DFT results

According to r²SCAN+U, Na4MgNiTi2O8 (space group P4/mmm, tetragonal) has a volume of 10.4 Å³/atom.